Calculated properties

Calculations on ordered In0.5Ga0.5Sb (space group P3m1) (+2% uniaxial strain along [11-20], other dimensions held) with GGA-PBEsol yield a calculated band gap of 0.00 eV. Experimentally, unstrained In0.5Ga0.5Sb (alloy, F-43m) has a band gap of 0.43 eV.
With optB86b-vdW, we obtain for Zr3SiO8 (space group P2/m) (on the lattice of Sn3SiO8) a calculated band gap of 2.83 eV.
With GGA-PBE, we obtain for alpha-CsPbI3 a calculated band gap of 1.22 eV.
With HSE06@PBE, we obtain for CdGa2S4 (space group Fd-3m) (-1.2% uniaxial strain along [001]) a calculated band gap of 2.35 eV. Experiment gives unstrained CdGa2S4 (I-4) a band gap of 3.44 eV (298 K, direct; nature of gap disputed, absorption).
With HSE06@PBE, we obtain for MgCdAlGa3O8 (space group R3m) a calculated band gap of 4.15 eV.
With GGA-PBE, we obtain for SrCaTa2O6 (space group I-42m) a calculated band gap of 0.00 eV.
With r2SCAN+D3(BJ)-ATM, we obtain for ordered Cd0.25Zn0.75Te (space group P-4m2) a calculated band gap of 1.60 eV.
With GW (G0W0 from PBE), we obtain for Ga2AlAs2Sb (space group Cm) a calculated band gap of 1.07 eV.